DFT results

Ca2Au3ZnGa4 (P-4m2); r2SCAN meta-GGA; interband part of Im ε(ω) at a photon energy of 0.5 eV: 61; interband part of Im ε(ω) at a photon energy of 0.75 eV: 37; interband part of Im ε(ω) at a photon energy of 1 eV: 25; interband part of Im ε(ω) at a photon energy of 1.25 eV: 18; interband part of Im ε(ω) at a photon energy of 1.5 eV: 13; interband part of Im ε(ω) at a photon energy of 2 eV: 18
GaRhMg4 (C2/c, no. 15); r2SCAN meta-GGA; interband part of Im ε(ω) at a photon energy of 0.5 eV: 126; interband part of Im ε(ω) at a photon energy of 0.75 eV: 87; interband part of Im ε(ω) at a photon energy of 1 eV: 59; interband part of Im ε(ω) at a photon energy of 1.25 eV: 39; interband part of Im ε(ω) at a photon energy of 1.5 eV: 29; interband part of Im ε(ω) at a photon energy of 2 eV: 18